Formula, Space group, Functional, Result
Hf4GaBi, I422, DFT (r2SCAN), unscreened plasma energy of free electrons 3.20 eV; least unscreened plasma energy over polarisations 2.56 eV; lowest plasmon 15.45 eV; sunlight absorbed by an opaque piece 48 %; daylight through a 10 nm film 27 %; width of hyperbolic range 0.00 eV
La2CoPdN, P4/mmm, DFT (r2SCAN), unscreened plasma energy of free electrons 3.12 eV; lowest plasmon 7.81 eV; sunlight absorbed by an opaque piece 49 %; daylight through a 10 nm film 29 %; mean interband ε2 from 800 to 2500 nm 27
Y3PtAgAuIn3, P-6, DFT (r2SCAN), reflectance (450 nm) 46 %; reflectance (550 nm) 54 %; reflectance (633 nm) 59 %; reflectance (650 nm) 59 %
LaRuGe2, Pnma, DFT (r2SCAN), plasma frequency 2.33 eV; rms Fermi velocity 3.05 ×10⁵ m/s; resistivity times mean free path 28.7 ×10⁻¹⁶ Ω m²; lowest plasma frequency 1.52 eV; highest plasma frequency 2.84 eV; resistivity times mean free path along best axis 20.0 ×10⁻¹⁶ Ω m²
NaTlBeI4, P21/m, r2SCAN+rVV10, formation energy -0.9 eV/atom
TaVRu2, P4/mmm, DFT (r2SCAN), interband ε2 (0.5 eV) 43; interband ε2 (0.75 eV) 43; interband ε2 (1 eV) 38; interband ε2 (1.25 eV) 33; interband ε2 (1.5 eV) 39; interband ε2 (2 eV) 33
C11H13Cl2N3O8, P21, r2SCAN+rVV10, mean electron effective mass 15.00 m_e
NaTlB2Cl8, R-3, r2SCAN + SOC, valence spin splitting 0.00 meV; valence spin splitting coefficient α 0.00 eV Å; conduction spin splitting 0.00 meV; conduction spin splitting coefficient α 0.00 eV Å